First-principles data

Calculations on TaGa2Co [F222] with HSE (remark: doubtful: the cell and its end members may not have kept one structure) yield a ΔH_mix relative to TaCo3 (I4/mmm) and TaGa3 (I4/mmm) of 272.1 meV/atom.